r²SCAN gives Ta4VRu3 (Pmmm, No. 47) a unscreened plasma energy of free electrons of 3.84 eV, a least unscreened plasma energy over polarisations of 2.83 eV, a lowest plasmon of 16.34 eV, a sunlight absorbed by an opaque piece of 40 %, a daylight through a 10 nm film of 15 % and a width of hyperbolic range of 0.00 eV.

r²SCAN+rVV10 gives K3Bi5Cu2S10 (Pnnm, No. 58) a bulk modulus of 39 GPa.